Ga2 Rh1 Ru1 in P4/mmm, no. 123 / PBEsol / D_calc 10.70 g/cm^3 / average nearest-neighbor distance 2.587 angstrom / unit cell dimension a 4.213 angstrom / lattice constant c 3.004 angstrom / average Ga-site bond length (8 nearest neighbors) 2.587 angstrom
Ge1 O8 Si1 Zr2 in Cmm2, no. 35 / PBEsol / D_calc 5.365 g/cm^3 / average nearest-neighbor distance 1.875 angstrom / unit cell dimension a 6.437 angstrom / b 6.485 angstrom / lattice constant c 6.097 angstrom / average Zr-site bond length (6 nearest neighbors) 2.082 angstrom
C1 Si9 in I-4, no. 82 / PBE / D_calc 2.457 g/cm^3 / average nearest-neighbor distance 2.144 angstrom / unit cell dimension a 8.258 angstrom / lattice constant c 5.250 angstrom / average C-site bond length (4 nearest neighbors) 1.948 angstrom
Hf1 O6 Sn2 Zr1 in P4/mmm, no. 123 / PBE / D_calc 6.946 g/cm^3 / average nearest-neighbor distance 2.250 angstrom / unit cell dimension a 4.162 angstrom / lattice constant c 8.325 angstrom / average Sn-site bond length (12 nearest neighbors) 2.943 angstrom
Fe3 Mn2 Ni1 in P4/mmm, no. 123 / PBEsol / D_calc 8.655 g/cm^3 / average nearest-neighbor distance 2.397 angstrom / unit cell dimension a 2.777 angstrom / lattice constant c 8.364 angstrom / average Mn-site bond length (14 nearest neighbors) 2.560 angstrom
Ge3 Pb1 Si2 in P3m1, no. 156 / PBE / D_calc 5.253 g/cm^3 / average nearest-neighbor distance 2.477 angstrom / unit cell dimension a 4.120 angstrom / lattice constant c 10.35 angstrom / average Pb-site bond length (4 nearest neighbors) 2.697 angstrom
Ge1 O8 Si1 Sn2 in C2/m, no. 12 / r²SCAN / D_calc 6.295 g/cm^3 / average nearest-neighbor distance 1.870 angstrom / unit cell dimension a 9.010 angstrom / b 5.988 angstrom / lattice constant c 10.12 angstrom / β (conventional cell) 115.7 deg
wurtzite AlSb / PBEsol / D_calc 4.239 g/cm^3 / average nearest-neighbor distance 2.662 angstrom / unit cell dimension a 4.339 angstrom / lattice constant c 7.147 angstrom / average Sb-site bond length (4 nearest neighbors) 2.665 angstrom; vs lab value: AlSb (cubic, F-43m): density 4.26 g/cm³ (298 K)
Au1 Ni2 Sn1 in Fm-3m, no. 225 / PBEsol / D_calc 12.59 g/cm^3 / average nearest-neighbor distance 2.647 angstrom / unit cell dimension a 6.113 angstrom / average Au-site bond length (8 nearest neighbors) 2.647 angstrom
Ir2 O8 Ru1 V1 in Cmm2, no. 35 / PBEsol / D_calc 8.911 g/cm^3 / average nearest-neighbor distance 1.928 angstrom / unit cell dimension a 6.337 angstrom / b 6.351 angstrom / lattice constant c 6.153 angstrom / average V-site bond length (6 nearest neighbors) 1.912 angstrom
Nb2 Se5 in P2/m, no. 10 / PBEsol / D_calc 5.019 g/cm^3 / average nearest-neighbor distance 2.493 angstrom / unit cell dimension a 5.099 angstrom / b 4.970 angstrom / lattice constant c 7.995 angstrom / β (conventional cell) 108.5 deg
Mn1 Pd2 Sb1 in P4/mmm, no. 123, collinear AFM, moments changing sign from one (110) plane to the next / PBE / D_calc 9.644 g/cm^3 / average nearest-neighbor distance 2.842 angstrom